non-crystalline In–Ga–Zn oxide with [In]:[Ga]:[Zn] = 5:1:6, O atom (bonded to 1 In and 3 Zn; 3.06 Å from the defect) at interstitial H (charge +1; as a hydroxyl; nearest metals Zn at 2.2 Å, Zn at 2.3 Å, Zn at 2.4 Å, In at 2.8 Å and In at 2.9 Å) | LAK on r²SCAN geometries (remark: such values missed their lab check; a learned potential made the glass; the sign means little, as η is near 1) | quadrupole coupling C_Q of ¹⁷O 2.08 MHz